DFT results

| Compound | Symmetry | Theory | Result |
|---|---|---|---|
| PdV₂S₄ | P1̄ | r²SCAN | Neel temperature 168 K; mean field temperature 404 K; Curie Weiss temperature 2.2 K; magnon bandwidth 184 meV; fastest magnon speed 33 km/s; slowest magnon speed 5.6 km/s |
| Ba₂In₂Bi₅ | P4/mmm | r2SCAN+rVV10 | formation energy -0.5 eV/atom |